Calculations on single Pb adatom on a free-standing pristine 1T-HfSe2 monolayer (where it lands) with r2SCAN+rVV10 (remark: the spin state depends on the k-mesh) yield a Hirshfeld-partitioned spin magnetization on Pb of 0.04 Bohr magnetons and a net spin moment of 2 Bohr magnetons.